{"compound": "USiSe", "space_group": "I4/mmm", "system": "neutral point defect B_i, 30-atom cell", "method": "r²SCAN", "DOS within ~0.4 eV of EF [states/eV per atom]": 0.753, "degree of spin polarisation around EF [%]": 76.21, "total magnetic moment per cell [μ_B]": 22.8, "maximum atom-resolved spin moment [μ_B]": 2.152}
{"compound": "Ru3GaAl2", "space_group": "Cmmm", "method": "PBEsol", "DOS within ~0.4 eV of EF [states/eV per atom]": 0.761}
{"compound": "Nb3Ni2", "space_group": "I4/mmm", "system": "neutral point defect Vac_Ni, 25-atom cell", "method": "MVS", "DOS within ~0.4 eV of EF [states/eV per atom]": 0.925}
{"compound": "Nb4ZnSi", "space_group": "P4/mcc", "system": "neutral point defect Vac_Nb, 24-atom cell", "method": "HSE06", "DOS within ~0.4 eV of EF [states/eV per atom]": 0.554}
{"compound": "CrPd14Ag", "space_group": "P4/mmm", "system": "neutral B interstitial, 32-atom cell", "method": "PBEsol", "DOS within ~0.4 eV of EF [states/eV per atom]": 1.212, "degree of spin polarisation around EF [%]": 19.52, "total magnetic moment per cell [μ_B]": 4.82, "maximum atom-resolved spin moment [μ_B]": 2.733}
{"compound": "Sc2Zr3Zn2", "space_group": "R3m", "system": "point defect Au_Zn (next to 4 Sc, 3 Zn and 4 Zr), 1 in 8", "method": "r²SCAN+D3(BJ)-ATM", "remark": "doubtful: the average over energy may be far from the value at the Fermi level itself, and can even change the other way", "DOS within ~0.4 eV of EF [states/eV per atom]": 0.660}
{"compound": "LiSmTe2", "space_group": "R-3m", "method": "PBEsol", "DOS within ~0.4 eV of EF [states/eV per atom]": 2.101, "degree of spin polarisation around EF [%]": 86.87, "maximum atom-resolved spin moment [μ_B]": 5.292}
{"compound": "Zr4AuGa", "space_group": "P4/mcc", "system": "neutral Ga vacancy, 24-atom cell", "method": "r²SCAN+D3(BJ)-ATM", "DOS within ~0.4 eV of EF [states/eV per atom]": 1.100}
{"compound": "Ir2CoNiAl4", "space_group": "P4/mmm", "system": "point defect Ag_Ni, 1 in 4", "method": "BLYP", "DOS within ~0.4 eV of EF [states/eV per atom]": 0.392, "degree of spin polarisation around EF [%]": 5.17, "total magnetic moment per cell [μ_B]": 1.916, "maximum atom-resolved spin moment [μ_B]": 0.506}
{"compound": "TiWMn4", "space_group": "F-43m", "system": "point defect Zr_Ti, 1 in 4", "method": "BLYP", "DOS within ~0.4 eV of EF [states/eV per atom]": 1.452}
{"compound": "Sc2NiGa", "space_group": "P4/mmm", "method": "r²SCAN+rVV10", "DOS within ~0.4 eV of EF [states/eV per atom]": 0.565}
{"compound": "Zn2SiGeAs4", "space_group": "Ama2", "method": "r²SCAN", "DOS within ~0.4 eV of EF [states/eV per atom]": 0.089, "ΔH_mix relative to ZnGeAs2 (Ama2) and ZnSiAs2 (Ama2) [meV per atom]": -7.454}
{"compound": "ScU3Cu8Si8", "space_group": "I4mm", "method": "r²SCAN", "DOS within ~0.4 eV of EF [states/eV per atom]": 0.589, "degree of spin polarisation around EF [%]": 46.80, "maximum atom-resolved spin moment [μ_B]": 2.230}
{"compound": "BaCuZnAl", "space_group": "R3m", "system": "neutral Cu vacancy, 32-atom cell", "method": "r²SCAN", "DOS within ~0.4 eV of EF [states/eV per atom]": 0.531}
{"compound": "Fe2NiPt", "space_group": "P4/mmm", "method": "PBEsol+SOC", "DOS within ~0.4 eV of EF [states/eV per atom]": 0.845, "maximum atom-resolved spin moment [μ_B]": 2.688, "maximum absolute local orbital moment [μ_B]": 0.071}
{"compound": "Sn3Si5CGe7", "space_group": "Cm", "method": "PBEsol", "DOS within ~0.4 eV of EF [states/eV per atom]": 0.120}
{"compound": "Si4C", "space_group": "C2/m", "method": "HSE06", "DOS within ~0.4 eV of EF [states/eV per atom]": 0.069}
{"compound": "1T-PtSe2", "space_group": "P-3m1", "system": "Rh substituting for Pt, 1 in 9", "method": "optB88-vdW", "DOS within ~0.4 eV of EF [states/eV per atom]": 0.216}
{"compound": "MgSc2In", "space_group": "Fm-3m", "system": "neutral point defect Mg_Sc, 32-atom cell", "method": "PBEsol", "DOS within ~0.4 eV of EF [states/eV per atom]": 0.767}
{"compound": "Cu3AsS4", "space_group": "P-43m", "method": "HSE06", "DOS within ~0.4 eV of EF [states/eV per atom]": 0.142}
{"compound": "La2RhNiB2N2", "space_group": "P-4m2", "method": "PBEsol", "DOS within ~0.4 eV of EF [states/eV per atom]": 0.300, "GH [GPa]": 77.49, "Young's modulus E in the Hill approximation [GPa]": 202.7, "elastic tensor component C11 [GPa]": 252.4, "elastic tensor component C12 [GPa]": 137.6, "elastic tensor component C13 [GPa]": 128.7}
{"compound": "MgSc2Au4Al", "space_group": "R-3m", "method": "r²SCAN", "DOS within ~0.4 eV of EF [states/eV per atom]": 0.431}
{"compound": "AuCu7Sn8", "space_group": "P-3m1", "method": "HSE06", "DOS within ~0.4 eV of EF [states/eV per atom]": 0.276}
{"compound": "AuCu2Zn", "space_group": "Pmmm", "system": "point defect Co_Cu, 1 in 16", "method": "PBEsol", "DOS within ~0.4 eV of EF [states/eV per atom]": 0.362, "degree of spin polarisation around EF [%]": -15.50, "total magnetic moment per cell [μ_B]": 0.855, "maximum atom-resolved spin moment [μ_B]": 0.966}
{"compound": "SnGe3", "space_group": "Cm", "system": "P substituting for Ge (site 4 of 12), 1 in 36", "method": "r²SCAN+SOC", "DOS within ~0.4 eV of EF [states/eV per atom]": 0.106}
{"compound": "HfNiZn11", "space_group": "P-1", "system": "neutral point defect Vac_Zn (next to 2 Ni and 8 Zn), 26-atom cell", "method": "PBEsol", "DOS within ~0.4 eV of EF [states/eV per atom]": 0.361}
{"compound": "Pd", "space_group": "Fm-3m", "system": "Ta substituting for Pd, 6.25% Ta", "method": "PBEsol+SOC", "DOS within ~0.4 eV of EF [states/eV per atom]": 1.260}
{"compound": "W4MoSi10", "space_group": "Immm", "system": "neutral point defect Vac_W (site 1 of 2), 30-atom cell", "method": "PBEsol", "DOS within ~0.4 eV of EF [states/eV per atom]": 0.168}
{"compound": "Mn2Pt9Sn", "space_group": "P4/mmm", "method": "r²SCAN-L", "DOS within ~0.4 eV of EF [states/eV per atom]": 0.705, "degree of spin polarisation around EF [%]": 19.46, "maximum atom-resolved spin moment [μ_B]": 3.932}
{"compound": "gamma′-Pt3Al", "system": "point defect Sn_Pt, 1 in 24", "method": "r²SCAN+rVV10", "DOS within ~0.4 eV of EF [states/eV per atom]": 0.411}
{"compound": "filled skutterudite CaFe4Sb12", "system": "point defect Pb_Sb, 1 in 24", "method": "r²SCAN", "DOS within ~0.4 eV of EF [states/eV per atom]": 0.445, "degree of spin polarisation around EF [%]": -76.53, "total magnetic moment per cell [μ_B]": 4.975, "maximum atom-resolved spin moment [μ_B]": 1.171}
{"compound": "Mg9AgIn2", "space_group": "P4/mmm", "system": "neutral point defect Ag_In, 48-atom cell", "method": "mBEEF", "DOS within ~0.4 eV of EF [states/eV per atom]": 0.401}